## the transition state of the gas-phase protolysis SiI2(OCH3)2 + HI → SiI3OCH3 + CH3OH, singlet path
ωB97X-D3(BJ) results
magnitude of the imaginary frequency: 120 cm-1
total Hirshfeld charge on the first reactant's atoms: 0.22 e

## transition state of the gas-phase reaction Al(CH3CH(CH3)O)(CH3)2 + Si(OH)3(Si(OH)3) → Al(CH3CH(CH3)O)(Si(OH)3)(CH3) + Si(OH)3(CH3), singlet path, step 1 of 2; second reactant: a molecular model of an oxygen vacancy, which is an Si-Si bond; surface modeled: silica
ωB97X-D3(BJ) results
remark: another of the model's groups binds in the highest saddle, which may lie too low
magnitude of the imaginary frequency: 175 cm-1
Al-O distance (shorter additional bond between the two reactants): 1.92 Å
Al-O Mayer bond order (shorter additional bond between the two reactants): 0.59
Al-O distance (longer additional bond between the two reactants): 1.99 Å
Al-O Mayer bond order (longer additional bond between the two reactants): 0.54
total Hirshfeld charge on the first reactant's atoms: -0.16 e

## gas-phase TS for protolytic formation of PtF$_{2}$(CO)$_{2}$ from PtClF(CO)$_{2}$ and HF with release of HCl, on the singlet potential energy surface
ωB97X-D3(BJ) results
magnitude of the imaginary frequency: 312 cm-1
total Hirshfeld charge on the first reactant's atoms: 0.09 e

## the transition state of the gas-phase protolysis Mo((CH3)3CN)2Cl2 + N2H4 → Mo((CH3)3CN)2(NH2NH)Cl + HCl, singlet path, step 1 of 2
ωB97X-D3(BJ) results
magnitude of the imaginary frequency: 25 cm-1
Cl-H distance (additional bond between the two reactants): 2.16 Å
Cl-H Mayer bond order (additional bond between the two reactants): 0.17
total Hirshfeld charge on the first reactant's atoms: -0.32 e

## the transition state of the gas-phase addition Nb((CH3)3CN)(N(CH3)2)3 + SiH2Cl2 → Nb(SiH2ClNC(CH3)3)(N(CH3)2)3Cl, singlet path
ωB97X-D3(BJ) results
magnitude of the imaginary frequency: 47 cm-1
total Hirshfeld charge on the first reactant's atoms: 0.47 e

## TS for gas-phase activation of H$_{2}$O by RhH(PF$_{3}$)$_{3}$ via oxidative addition to form RhH$_{2}$(OH)(PF$_{3}$)$_{3}$, on the singlet potential energy surface
ωB97X-D3(BJ) results
magnitude of the imaginary frequency: 1182 cm-1
total Hirshfeld charge on the first reactant's atoms: 0.18 e

## the transition state of the gas-phase ligand exchange TiH3Cl + SiH4 → TiH4 + SiH3Cl, singlet path
ωB97X-D3(BJ) results
magnitude of the imaginary frequency: 197 cm-1
Ti-Si distance (additional bond between the two reactants): 2.60 Å
Ti-Si Mayer bond order (additional bond between the two reactants): 0.39
Ti-H distance (additional bond between the two reactants): 2.13 Å
Ti-H Mayer bond order (additional bond between the two reactants): 0.17
total Hirshfeld charge on the first reactant's atoms: -0.07 e

## transition state of the gas-phase protolysis Si(CH3)3(N(CH3)2) + HBr → SiBr(CH3)3 + HN(CH3)2, step 2 of the 2-step singlet mechanism
ωB97X-D3(BJ) results
magnitude of the imaginary frequency: 104 cm-1
total Hirshfeld charge on the first reactant's atoms: 0.20 e

## transition state of the gas-phase oxidative addition IrCp + NH3 → IrH(NH2)Cp, on the singlet potential energy surface
ωB97X-D3(BJ) results
magnitude of the imaginary frequency: 1262 cm-1
total Hirshfeld charge on the first reactant's atoms: -0.07 e

## transition state of the gas-phase abstraction Sc(Me-amd)Cp2 + CH3 → Sc(CH3NC(CH2)NCH3)Cp2 + CH4, doublet path; Me-amd: N,N'-dimethylacetamidinate
ωB97X-D3(BJ) results
magnitude of the imaginary frequency: 1741 cm-1
total Hirshfeld charge on the first reactant's atoms: -0.02 e
net spin population on the first reactant's atoms: 0.47

## transition state of the gas-phase ligand exchange Ru(CH3)Cp(CO)2 + AlCl3 → RuCpCl(CO)2 + Al(CH3)Cl2, on the singlet potential energy surface
ωB97X-D3(BJ) results
magnitude of the imaginary frequency: 147 cm-1
total Hirshfeld charge on the first reactant's atoms: 0.47 e

## the transition state of the gas-phase protolysis Mo(CH2CHCH2)4 + HI → Mo(CH2CHCH2)3I + CH3CHCH2, singlet path, step 1 of 2
ωB97X-D3(BJ) results
magnitude of the imaginary frequency: 839 cm-1
total Hirshfeld charge on the first reactant's atoms: 0.41 e

## the transition state of the gas-phase reaction Ru(C2H5)Cp(CO)2 + Si(O)(OSiH3)2 → Ru(OSi(OSiH3)2(CH2CH3))Cp(CO)2, singlet path, step 2 of 2; second reactant: a molecular model of a silanone, which is an Si=O; surface modeled: silica
ωB97X-D3(BJ) results
magnitude of the imaginary frequency: 138 cm-1
C-O distance (additional bond between the two reactants): 1.44 Å
C-O Mayer bond order (additional bond between the two reactants): 0.68
total Hirshfeld charge on the first reactant's atoms: 0.07 e

## transition state of the gas-phase protolysis WH2Cp2 + CH3C(O)OH → WH2(CH3C(O)O)Cp + CpH, on the singlet potential energy surface
ωB97X-D3(BJ) results
magnitude of the imaginary frequency: 256 cm-1
W-H distance (additional bond between the two reactants): 2.33 Å
W-H Mayer bond order (additional bond between the two reactants): 0.14
total Hirshfeld charge on the first reactant's atoms: 0.50 e

## transition state of the gas-phase protolysis SiF2(CH3)(N(CH3)2) + HF → SiF3N(CH3)2 + CH4, on the singlet potential energy surface
ωB97X-D3(BJ) results
magnitude of the imaginary frequency: 926 cm-1
Si-H distance (additional bond between the two reactants): 1.81 Å
Si-H Mayer bond order (additional bond between the two reactants): 0.14
total Hirshfeld charge on the first reactant's atoms: 0.04 e

## gas-phase TS for protolytic formation of Re(NH$_{2}$NH)F$_{5}$ from ReF$_{6}$ and N$_{2}$H$_{4}$ with release of HF, on the doublet surface
ωB97X-D3(BJ) results
magnitude of the imaginary frequency: 940 cm-1
total Hirshfeld charge on the first reactant's atoms: -0.55 e
net spin population on the first reactant's atoms: 1.00

## first-order saddle point on the gas-phase ligand-exchange pathway from MoO$_{2}$Br$_{2}$ + TiCl$_{4}$ to MoO$_{2}$BrCl + TiBrCl$_{3}$, step 2 of the 2-step singlet mechanism
ωB97X-D3(BJ) results
magnitude of the imaginary frequency: 61 cm-1
total Hirshfeld charge on the first reactant's atoms: 0.07 e

## the transition state of the gas-phase protolysis SiH(CH3)3 + CH3CH2OH → SiH(CH3)2(OCH2CH3) + CH4, singlet path
ωB97X-D3(BJ) results
magnitude of the imaginary frequency: 1029 cm-1
total Hirshfeld charge on the first reactant's atoms: -0.14 e

## the transition state of the gas-phase ligand exchange Rh(EtCp)(cod) + AlH3 → RhH(cod) + AlH2(EtCp), singlet path, step 1 of 2; cod: 1,5-cyclooctadiene
ωB97X-D3(BJ) results
magnitude of the imaginary frequency: 221 cm-1
Rh-Al distance (additional bond between the two reactants): 2.96 Å
Rh-Al Mayer bond order (additional bond between the two reactants): 0.20
total Hirshfeld charge on the first reactant's atoms: 0.27 e

## the transition state of the gas-phase ligand exchange Co(acac)2 + SiH(CH3)3 → CoH(acac) + Si(CH3)3(OC(CH3)(CHC(CH3)(O))), quartet path; acac: acetylacetonate
ωB97X-D3(BJ) results
magnitude of the imaginary frequency: 102 cm-1
Co-Si distance (additional bond between the two reactants): 2.76 Å
Co-Si Mayer bond order (additional bond between the two reactants): 0.24
total Hirshfeld charge on the first reactant's atoms: 0.08 e
net spin population on the first reactant's atoms: 2.92

## first-order saddle point on the gas-phase ligand-exchange pathway from MoI$_{4}$ + BCl$_{3}$ to MoClI$_{3}$ + BCl$_{2}$I, reaction path with spin multiplicity 3, step 2 of 2
ωB97X-D3(BJ) results
magnitude of the imaginary frequency: 145 cm-1
total Hirshfeld charge on the first reactant's atoms: 0.11 e
net spin population on the first reactant's atoms: 1.94

## the transition state of the gas-phase oxidative addition CuI + CH3OH → CuH(CH3O)I, triplet path
ωB97X-D3(BJ) results
magnitude of the imaginary frequency: 1406 cm-1
total Hirshfeld charge on the first reactant's atoms: 0.14 e
net spin population on the first reactant's atoms: 1.18

## TS for gas-phase activation of HBr by Pt(CH$_{2}$CHCH$_{2}$)$_{2}$ via oxidative addition to form PtH(CH$_{2}$CHCH$_{2}$)$_{2}$Br, on the singlet potential energy surface
ωB97X-D3(BJ) results
magnitude of the imaginary frequency: 502 cm-1
total Hirshfeld charge on the first reactant's atoms: 0.31 e

## the transition state in the aqueous cleavage of the Sn-O bond of Sn(OH)3-OSn(OH)3 (a cluster model of SnO2) by acid hydrolysis with H3O⁺, 2 further explicit waters, etchant at 1 mol/L, hydrolysis; at this point: Sn-O breaks
B3LYP-D4/C-PCM results
magnitude of the imaginary frequency: 50 cm-1

## transition state of the gas-phase reaction Hf(MeCp)2(CH3)2 + SiH(NH2)3 → HfH(MeCp)(CH3)2 + Si(NH2)3(cyclo[C(CH3)CHCHCHCH]), singlet path; second reactant: a molecular model of a hydride on nitride; surface modeled: silicon nitride
ωB97X-D3(BJ) results
remark: another of the model's groups binds in the highest saddle, which may lie too low
magnitude of the imaginary frequency: 119 cm-1
Hf-Si distance (additional bond between the two reactants): 2.97 Å
Hf-Si Mayer bond order (additional bond between the two reactants): 0.30
Hf-N distance (additional bond between the two reactants): 2.30 Å
Hf-N Mayer bond order (additional bond between the two reactants): 0.51
total Hirshfeld charge on the first reactant's atoms: -0.03 e

## the transition state of the gas-phase abstraction MoH2Cp2 + F → MoHCp2 + HF, doublet path
ωB97X-D3(BJ) results
magnitude of the imaginary frequency: 678 cm-1
Mo-F distance (additional bond between the two reactants): 2.60 Å
Mo-F Mayer bond order (additional bond between the two reactants): 0.36
total Hirshfeld charge on the first reactant's atoms: 0.44 e
net spin population on the first reactant's atoms: 0.83

## transition state of the gas-phase oxidative addition Rh(acac) + HF → RhH(acac)F, singlet path; acac: acetylacetonate
ωB97X-D3(BJ) results
magnitude of the imaginary frequency: 1069 cm-1
total Hirshfeld charge on the first reactant's atoms: 0.22 e

## first-order saddle point on the gas-phase ligand-exchange pathway from W(CH$_{3}$)$_{6}$ + Si$_{2}$H$_{6}$ to WH(CH$_{3}$)$_{5}$ + CH$_{3}$SiH$_{2}$SiH$_{3}$, on the singlet potential energy surface
ωB97X-D3(BJ) results
magnitude of the imaginary frequency: 137 cm-1
W-Si distance (additional bond between the two reactants): 2.95 Å
W-Si Mayer bond order (additional bond between the two reactants): 0.31
total Hirshfeld charge on the first reactant's atoms: 0.10 e

## the transition state of the gas-phase abstraction Co(Me-amd)2 + CH3 → Co(CH3NC(CH3)NCH2)(Me-amd) + CH4, triplet path; Me-amd: N,N'-dimethylacetamidinate
ωB97X-D3(BJ) results
magnitude of the imaginary frequency: 1509 cm-1
total Hirshfeld charge on the first reactant's atoms: 0.05 e
net spin population on the first reactant's atoms: 1.44

## transition state of the gas-phase ligand exchange Ir(acac)(cod) + SiH(CH3)3 → IrH(cod) + Si(CH3)3(OC(CH3)(CHC(CH3)(O))), singlet path, step 2 of 2; acac: acetylacetonate, cod: 1,5-cyclooctadiene
ωB97X-D3(BJ) results
magnitude of the imaginary frequency: 137 cm-1
Ir-Si distance (additional bond between the two reactants): 2.86 Å
Ir-Si Mayer bond order (additional bond between the two reactants): 0.25
total Hirshfeld charge on the first reactant's atoms: -0.02 e

## gas-phase TS for protolytic formation of GeH$_{3}$NHC(CH$_{3}$)$_{3}$ from GeH$_{4}$ and (CH$_{3}$)$_{3}$CNH$_{2}$ with release of H$_{2}$, on the singlet potential energy surface
ωB97X-D3(BJ) results
magnitude of the imaginary frequency: 1320 cm-1
Ge-H distance (additional bond between the two reactants): 2.11 Å
Ge-H Mayer bond order (additional bond between the two reactants): 0.13
total Hirshfeld charge on the first reactant's atoms: -0.17 e

## the first transition state in the aqueous cleavage of the Ti-N bond of Ti(OOH)(OH)2-NHTi(OH)3 (a cluster model of titanium nitride in peroxide) by F⁻, 3 further explicit waters, etchant at 1 mol/L, a path on which the metal first binds the new group; at this point: Ti-F forms
B3LYP-D4/C-PCM results
magnitude of the imaginary frequency: 76 cm-1
Ti-F distance (forming bond): 2.293 Å
angle between the forming bond and the bond to the leaving group: 102 degrees